Computed values

When Pd5HgSe [P4/mmm, no. 123] (wavelength: 633, thickness: 10) is calculated with DFT (PBEsol), the CIELAB chroma C*ab is 6, the solar absorptivity of a planar surface is 36 %, the luminous transmittance in daylight (10 nm film) is 23 %, the width of the hyperbolic energy window is 0.00 eV, the reflectance difference between polarizations at 633 nm is 1 points and the mean absorption cross section per unit volume of a small sphere in water at wavelengths from 400 to 700 nm is 17.8 μm² per μm³. We ran r²SCAN+rVV10 on LiSr2MnH6 [P-3m1, no. 164] and found that its cell volume per atom is 10.4 A^3/atom. We ran hybrid DFT (HSE06) on LiHg2TaF8 [C2/c, no. 15] and found that its ε_inf is 2.36, its lowest optical phonon frequency at Γ is -36 cm⁻¹ and its highest Γ-point phonon frequency including LO–TO splitting is 698 cm⁻¹. When CsInBr2Cl [I4/mmm] is calculated with hybrid DFT (HSE06), the calculated direct gap Eg^dir is 2.11 eV.